PBE+D3(BJ) run on 2H-CuGaO2 [P63/mmc], (11-20)-oriented surface, 4.5 Å thick film finished: valence band maximum below the vacuum level = 4.7 eV
PBE run on rutile CrO2 [P42/mnm], (100)-oriented surface, 4.4 Å thick film finished: density of states within about 0.2 eV of the Fermi energy = 0.320 states/eV per atom, spin polarisation in the vicinity of the Fermi level = 100 %, largest single-site spin moment (m_max) = 2.048 Bohr magnetons
PBE+D3(BJ) run on WMo3STe7 [Pm] finished: density of states within about 0.4 eV of the Fermi energy = 0.340 states/eV per atom
SevenNet-l3i5 (machine-learned potential) run on MoW2N3 [R32], neutral nitrogen monovacancy (V_N), 24-atom simulation cell, with respect to the elemental phases finished: ΔEf = 1.4 eV